Calculated properties

With r2SCAN, we obtain for ZrCoGa (P-62m) a formation energy of -0.50 eV/atom.

Calculations on LaMnRuP2 (I-4m2) with r2SCAN yield a bulk modulus of 114 GPa.

With r2SCAN, we obtain for Sc5Mg4Ga (P4/mmm) a nearest neighbours (Sc–Ga) of 2.94 Å and a nearest neighbours (Sc–Mg) of 3.08 Å.

Calculations on CsHgPd2F8 (P-1) with r2SCAN yield an effective density of valence states at 300 K of 4.2e+20 per cm³, a distance to the next valence band of its spin of 0.32 eV and a distance to the valence top of the other spin of 0.46 eV.

With r2SCAN, we obtain for Hf2Rh3In (P4/mmm) a field gradient Vzz (Hf) of 6.02 ×10²¹ V/m², a field gradient's asymmetry (Hf) of 0.00, a quadrupole coupling size (Hf) of 490 MHz, a highest NQR line (Hf) of 105 MHz, a field gradient Vzz (In) of -4.60 ×10²¹ V/m² and a field gradient's asymmetry (In) of 0.00.

Calculations on Rb2LiPbCl5 (Cmc2_1) with r2SCAN+rVV10 yield a nearest neighbours (Li–Cl) of 2.28 Å, a nearest neighbours (Pb–Cl) of 2.74 Å and a nearest neighbours (Rb–Cl) of 3.19 Å.

With r2SCAN, we obtain for CaLa2GeO6 (R-3) a mean electron effective mass of 7.70 m_e.

With r2SCAN+rVV10, we obtain for Tl2BiP2S7 (C2/c) a mean electron effective mass of 1.40 m_e.